- CsCl-type SrO, at 15 GPa: HSE06 (remark: doubtful) hole conductivity effective mass (directional harmonic mean) 0.779 m_e
- CaCdPH in P63mc: GGA-PBEsol hole conductivity effective mass (directional harmonic mean) 0.558 m_e
- K3BSb2 in C2/c: r²SCAN hole conductivity effective mass (directional harmonic mean) 0.670 m_e
- monoclinic benzene (C6H6) in P21/c, at 2 GPa: r2SCAN+rVV10 (remark: doubtful) hole conductivity effective mass (directional harmonic mean) 2.103 m_e
- alpha-AgSbS2 in C2/c: GGA-PBEsol (remark: doubtful) hole conductivity effective mass (directional harmonic mean) 0.896 m_e
- Sc2VPO8 in I-4m2, at 1.5 GPa: AM05 hole conductivity effective mass (directional harmonic mean) 4.164 m_e
- MgIn2S4 in R-3m: r2SCAN+D3(BJ) hole conductivity effective mass (directional harmonic mean) 1.000 m_e, Voigt–Reuss–Hill shear modulus 18.19 GPa, aggregate Young's modulus Y (VRH) 47.23 GPa, elastic stiffness constant C11 89.06 GPa, elastic stiffness constant C12 37.87 GPa
- Sr4N2FCl in R-3m: GGA-PBEsol (remark: doubtful) hole conductivity effective mass (directional harmonic mean) 2.542 m_e